{"compound": "KTi6Nb3Pb3Sn2", "space_group": "No. 12", "method": "r2SCAN+rVV10", "average surface energy of the equilibrium crystal shape [J/m²]": 0.49, "relative area of the most exposed facet family in the Wulff construction [%]": 75, "Wulff shape flatness": 5.57, "equilibrium crystal shape (ECS) elongation": 1.04, "sphericity Ψ of the equilibrium particle shape": 0.57, "formation energy ΔEf for a 5 nm crystallite [eV/atom]": -0.119}
{"compound": "BaGaAlSe4(100) surface", "space_group": "No. 23", "method": "r²SCAN", "ionization potential [eV]": 6.11}
{"compound": "BaSrGe3", "space_group": "No. 63", "method": "r²SCAN", "D_calc [g cm⁻³]": 5.12, "decomposition energy ΔEd (compound minus competing phases) [meV per atom]": 53, "E_coh per atom [eV/atom]": 3.71, "electronic density of states at the Fermi level N(EF) [per eV per atom]": 0.56}
{"compound": "Zn3Ga2N4", "space_group": "No. 194", "method": "DD-RSH-CAM with spin-orbit coupling", "theoretical lowest direct band-to-band transition energy minus band gap in DD-RSH-CAM [eV]": 0.00}
{"compound": "CaZn(SO4)2", "space_group": "No. 12", "method": "HSE06", "theoretical band gap [eV]": 7.01}
{"compound": "CsAg7Bi8F32(111) surface", "space_group": "No. 139", "method": "r²SCAN", "specific surface energy [J/m²]": 0.27}
{"compound": "Ba4Ir9O27", "space_group": "No. 164", "method": "r²SCAN", "D_calc [g cm⁻³]": 7.36, "decomposition energy ΔEd (compound minus competing phases) [meV per atom]": 37, "E_coh per atom [eV/atom]": 5.05, "electronic density of states at the Fermi level N(EF) [per eV per atom]": 0.30}
{"compound": "Ra2PtAu2", "space_group": "No. 63", "method": "r²SCAN", "net spin moment [μB/atom]": 0.00}
{"compound": "LaCu3Al2Ta2O12", "space_group": "No. 201", "method": "r²SCAN", "shear modulus μ [GPa]": 112, "Young's modulus [GPa]": 288}
{"compound": "Mo36N19", "space_group": "No. 8", "method": "r²SCAN", "bulk elastic modulus [GPa]": 321}
{"compound": "NaBiTiO4", "space_group": "No. 13", "method": "r2SCAN+rVV10", "electron effective mass [m_0]": 0.78}
{"compound": "Sr6MgTh6F30", "space_group": "R-3", "system": "(10-10) surface", "method": "r2SCAN+rVV10", "specific surface energy [J/m²]": 0.77}
{"compound": "Re3As7", "space_group": "Im-3m", "system": "(211) surface", "method": "r²SCAN", "remark": "on (211), next to Re", "adsorption energy ΔE_ads of H2 dissociated into neighboring fragments, calculated with r2SCAN [eV]": -0.90}
{"compound": "Li3CaYSiN4", "space_group": "No. 12", "method": "DD-r2SCANH with spin-orbit coupling", "difference between the lowest direct and fundamental band gaps (E_dir − Eg) in DD-r2SCANH [eV]": 0.22}
{"compound": "Bi3Ti3O11(100) surface", "space_group": "No. 201", "method": "r²SCAN", "specific surface energy [J/m²]": 0.74}
{"compound": "Ca4SiN4", "space_group": "No. 2", "system": "neutral nitrogen vacancy defect (Vac_N), N-rich", "method": "r²SCAN", "energy of formation [eV]": 3.67}